With PW91, we obtain for V substituting for Mo in K2MoO4 (Fd-3m) (25% V) a net spin magnetic moment per cell of 1 μ_B and a largest atomic spin magnetic moment of 0.159 μ_B.
With PBEsol, we obtain for Ga9InAl2N12 (Cm) a density of 5.799 g/cm³, a mean nearest-neighbour (NN) spacing of 1.930 angstrom, a length of lattice vector a of 11.78 angstrom, a b of 9.600 angstrom, a length of lattice vector c of 5.533 angstrom and a β (conventional cell) of 118.0 degrees.
With RPBE, we obtain for the (11-20) surface of TaNbC2 (R-3m) (9.5 Å film) a calculated band gap of 0.0 eV.
Calculations on Sn3Si (P-4m2) with PBE+D3 yield a N(E) within ~0.4 eV of EF of 0.063 states/eV per atom.
With PBEsol, we obtain for a neutral nitrogen-site vacancy in rock-salt hafnium nitride (Fm-3m) (32-atom cell, Hf-rich) a formation energy E_f of -0.4 eV.
With PBEsol, we obtain for a boron substitutional on aluminum in Al4Ni3Co (Im-3m) (1 in 16) a N(E) within ~0.4 eV of EF of 0.556 states/eV per atom.
With rev-vdW-DF2, we obtain for 1T-hafnium disulfide a cell volume per atom of 21 Å³/atom.
With r2SCAN+SOC, we obtain for a slab model of the (10-10) surface of ReTiSi (about 8 Å thick (on the ordered crystal's own axes)) a calculated band gap of 0.0 eV.
Calculations on Ga6P3As2Sb (P3m1) with PBE yield a bulk modulus B of 63 GPa.
With PBEsol, we obtain for a neutral lanthanum-on-gallium antisite defect (next to 6 La and 3 Mg) in GaLaMg (P31m) (27-atom cell) a N(E) within ~0.4 eV of EF of 0.687 states/eV per atom.
With LDA, we obtain for a neutral arsenic-site vacancy in Zn3CrAs2Cl2 (Cmm2) (32-atom cell, from the pure elements) (remark: doubtful: it includes the strain energy of another functional's geometry) a formation energy E_f of 1.8 eV.
Calculations on Cd2SSe (P4/nmm) with r2SCAN+rVV10 yield a length of lattice vector a of 3.927 angstrom and a length of lattice vector c of 11.07 angstrom.
Calculations on a 2D sheet of MoSe2 (molybdenum diselenide) with PBEsol yield a mean nearest-neighbour (NN) spacing of 2.525 angstrom, a thickness excluding van der Waals radii of 3.727 angstrom, a length of lattice vector a of 3.229 angstrom, a b of 5.897 angstrom and an average distance from Se to its 3 nearest neighbors of 2.551 angstrom.
Calculations on a neutral Bi vacancy (next to 1 Ga and 3 In) in InGa2Bi3 (P3m1) (24-atom cell) with revPBE (remark: doubtful) yield a N(E) within ~0.4 eV of EF of 0.284 states/eV per atom.
Calculations on a magnesium substitutional on indium in InAgPCl (Cm) (under +4.5% of biaxial strain in the (10-10) plane (on the ordered crystal's own axes), 11.1% Mg) with PBE (remark: doubtful) yield a net spin magnetic moment per cell of 0.481 μ_B and a largest atomic spin magnetic moment of 0.066 μ_B.
Calculations on Sn substituting for Ge in GeSiO4 (Cmmm) (1 in 4) with PBE0@PBE yield a calculated widest gap in the density of states around EF of 5.085 eV and a calculated highest occupied to lowest unoccupied eigenvalue gap of 5.085 eV.
With PBEsol, we obtain for the (11-20) face of CrP (chromium phosphide) (P6_3/mmc) (9.1 Å film) (remark: doubtful) a vacuum work function of 4.7 eV.
Calculations on a (1 0 0)-oriented Ga2InSb3 surface (I-4m2) (6.6 Å film) with r2SCAN yield an EA of 4.5 eV.
With MACE-MPA-0 (machine-learned potential), we obtain for a neutral oxygen interstitial in CsIO3 (cesium iodate) (R3m) (35-atom cell, from the pure elements) a formation energy E_f of 1.2 eV.
Calculations on a (1 0 0)-oriented MnCaSi surface (P4/nmm) (5.9 Å film) with PBE yield a N(E) within ~0.2 eV of EF of 0.707 states/eV per atom, a spin polarization near EF of 2.38 % and a largest atomic spin magnetic moment of 2.346 μ_B.
Measurements on the (110) surface of Al (Fm-3m) find a work function of 4.28 eV (fcc, (110) face). With r2SCAN, we obtain for a (1 1 0)-oriented α-aluminum surface (14.2 Å film) a vacuum work function of 4.2 eV.
Calculations on a (1 1 0)-oriented Eu2STe surface (P4/mmm) (6.2 Å film) with PBE yield a magnetic moment per atom of 3.5 Bohr magnetons per atom.
Calculations on a (1 0 0)-oriented AgCsF3 surface (I4/mcm) (6.3 Å film) with r2SCAN yield a N(E) within ~0.2 eV of EF of 0.197 states/eV per atom.
With PBEsol, we obtain for cotunnite-type calcium hydride a calculated band gap of 2.8 eV.